Calculated properties

- CsHgAsO4 in P21/m: r²SCAN shifted to the HSE06 gap long-wavelength index of refraction 1.79, electronic part of the relative permittivity (εel) 3.21, real refractive index (589 nm) 1.83, birefringence in the long-wavelength limit 0.108, birefringence Δn at 589 nm 0.120, constringence 27
- C10H10N2O4 in P-1: r²SCAN+rVV10 shifted to the HSE06 gap long-wavelength index of refraction 1.73, electronic part of the relative permittivity (εel) 3.01, real refractive index (589 nm) 1.79, birefringence in the long-wavelength limit 0.431, birefringence Δn at 589 nm 0.501, constringence 18
- AcFePuO6 in P312: r²SCAN+U shifted to the HSE06 gap long-wavelength index of refraction 2.13, electronic part of the relative permittivity (εel) 4.54, real refractive index (589 nm) 2.23, birefringence in the long-wavelength limit 0.175, birefringence Δn at 589 nm 0.240, photon energy at which the direct absorption coefficient reaches 1 μm⁻¹ 2.61 eV
- AgMnAuO4 in Imma: r²SCAN+U shifted to the HSE06 gap long-wavelength index of refraction 2.91, electronic part of the relative permittivity (εel) 8.48, real refractive index (589 nm) 3.59, birefringence in the long-wavelength limit 0.240, birefringence Δn at 589 nm 0.508, photon energy at which the direct absorption coefficient reaches 1 μm⁻¹ 1.46 eV
- EuMg(CO3)2 in R-3: r²SCAN shifted to the HSE06 gap long-wavelength index of refraction 1.68, electronic part of the relative permittivity (εel) 2.82, real refractive index (589 nm) 1.71, birefringence in the long-wavelength limit 0.146, birefringence Δn at 589 nm 0.151, constringence 27
- Rb4Cu2SbP in Amm2: r²SCAN+rVV10 shifted to the HSE06 gap long-wavelength index of refraction 2.46, electronic part of the relative permittivity (εel) 6.03, real refractive index (589 nm) 2.91, birefringence in the long-wavelength limit 0.328, birefringence Δn at 589 nm 0.555, photon energy at which the direct absorption coefficient reaches 1 μm⁻¹ 2.35 eV
- C34H22N6O14Zn4 in P-1: r²SCAN+rVV10 shifted to the HSE06 gap long-wavelength index of refraction 1.79, electronic part of the relative permittivity (εel) 3.20, real refractive index (589 nm) 1.83, birefringence in the long-wavelength limit 0.266, birefringence Δn at 589 nm 0.289, constringence 25
- BaZn(BO3)F in P-6: r²SCAN shifted to the HSE06 gap long-wavelength index of refraction 1.67, electronic part of the relative permittivity (εel) 2.80, real refractive index (589 nm) 1.69, birefringence in the long-wavelength limit 0.026, birefringence Δn at 589 nm 0.027, constringence 64
- O in Fmmm: r²SCAN+rVV10 shifted to the HSE06 gap long-wavelength index of refraction 1.55, electronic part of the relative permittivity (εel) 2.39, real refractive index (589 nm) 1.58, birefringence in the long-wavelength limit 0.254, birefringence Δn at 589 nm 0.243, constringence 21 [observed: O2 (solid): refractive index 1.25 (4 K)]
- C12H18N4Se2 in C2/c: r²SCAN+rVV10 shifted to the HSE06 gap long-wavelength index of refraction 1.83, electronic part of the relative permittivity (εel) 3.34, real refractive index (589 nm) 1.88, birefringence in the long-wavelength limit 0.330, birefringence Δn at 589 nm 0.384, constringence 21
- Rb3Tl3CoF8 in R-3m: r²SCAN+U shifted to the HSE06 gap long-wavelength index of refraction 1.66, electronic part of the relative permittivity (εel) 2.75, real refractive index (589 nm) 1.69, birefringence in the long-wavelength limit 0.010, birefringence Δn at 589 nm 0.017, constringence 27
- RbLaSe2 in R-3m: r²SCAN+rVV10 shifted to the HSE06 gap long-wavelength index of refraction 2.22, electronic part of the relative permittivity (εel) 4.93, real refractive index (589 nm) 2.36, birefringence in the long-wavelength limit 0.117, birefringence Δn at 589 nm 0.155, constringence 11
- NaHoWO4(SeO4) in I-4: r²SCAN shifted to the HSE06 gap long-wavelength index of refraction 1.91, electronic part of the relative permittivity (εel) 3.65, real refractive index (589 nm) 1.94, birefringence in the long-wavelength limit 0.008, birefringence Δn at 589 nm 0.007, constringence 42
- MgCrF5 in P21/c: r²SCAN+U shifted to the HSE06 gap long-wavelength index of refraction 1.48, electronic part of the relative permittivity (εel) 2.20, real refractive index (589 nm) 1.49, birefringence in the long-wavelength limit 0.017, birefringence Δn at 589 nm 0.016, constringence 66
- K2HAsO4·6H2O in Cc: r²SCAN shifted to the HSE06 gap long-wavelength index of refraction 1.48, electronic part of the relative permittivity (εel) 2.19, real refractive index (589 nm) 1.49, birefringence in the long-wavelength limit 0.014, birefringence Δn at 589 nm 0.015, constringence 69
- Sr2FeCrO6 in P1: r²SCAN+U shifted to the HSE06 gap long-wavelength index of refraction 2.62, electronic part of the relative permittivity (εel) 6.89, real refractive index (589 nm) 3.27, birefringence in the long-wavelength limit 0.347, birefringence Δn at 589 nm 1.101, photon energy at which the direct absorption coefficient reaches 1 μm⁻¹ 1.75 eV